{"formula": "Zn4MnSe5", "sg": "P3m1", "xc": "r²SCAN", "electron density of states mass [m_e]": 0.17, "effective density of conduction states at 300 K [per cm³]": 1.7e+18, "distance to the next conduction band of its spin [eV]": 0.20, "hole mass [m_e]": 1.1, "hole density of states mass [m_e]": 1.6, "effective density of valence states at 300 K [per cm³]": 5.2e+19}